First-principles data

monoclinic ordered Cd0.25Zn0.75Se0.5Te0.5 in Cm, (010) slab, 8.4 Å film by hybrid DFT (HSE06) → computed smallest direct gap 2.645 eV
cubic LiTaCoAl in F-43m by DFT-LDA → birefringence (extraordinary less ordinary index) 0.000
Zn7S6Se in R3m, neutral Zn vacancy (site 2 of 7), 42-atom cell, from the pure elements by DFT-LDA (remark: doubtful: it includes the strain energy of another functional's geometry) → defect formation energy 4.1 eV
tetragonal CaBi in P4/mmm, neutral native Bi interstitial, 32-atom cell by DFT (r2SCAN) → largest shift of a host atom 0.968 Å
monoclinic CdHg2Te3 in Pm, Au substitutional on Cd (site 1 of 2), 1 in 4 by DFT (r2SCAN) → substitution energy 1.4 eV
monoclinic BaMg4In8 in C2/m, neutral native Mg interstitial, 26-atom cell by r2SCAN+SOC (remark: doubtful) → density of states within about 0.4 eV of the Fermi level 0.363 states/eV per atom
monoclinic SrCa5Se6 in C2/m by DFT (r2SCAN) → volume 27 Å³ per atom
orthorhombic Ba2Au4AgZn3 in C222, K substitutional on Ba, 1 in 6 by DFT (PBEsol) → density of states within about 0.4 eV of the Fermi level 0.396 states/eV per atom
tetragonal PtNi2Al3 in P4/mmm by LDA (VWN) → density of states within about 0.4 eV of the Fermi level 0.398 states/eV per atom
orthorhombic Hf2Nb2CN2 in Imm2, (010) slab, 11.2 Å film by DFT (PBEsol) → work function 3.3 eV
rhombohedral Cu3Si2 in R-3m, (0001) slab, 9.8 Å film by r2SCAN+D4 → work function 5.1 eV
YScCSe in R3m, (11-20) surface, 7.1 Å film by DFT (r2SCAN) → surface energy 1.3 J/m²